DFT results

Within DFT (r2SCAN), Au2AgPt3Ca3Sr3 in C2, no. 5 is found to have a mean separation ⟨d⟩ between gold and its 9 closest neighbors of 3.080 angstrom and a mean separation ⟨d⟩ between silver and its 9 closest neighbors of 3.100 angstrom.